Calculated properties

- orthorhombic VTiNb₂S₂O₆ (Amm2): r²SCAN (remark: doubtful: the cell and its end members may not have kept one structure) energy of mixing from Nb2TiVO8 and Nb2TiVS8 in the Cmmm structure 124.1 meV/atom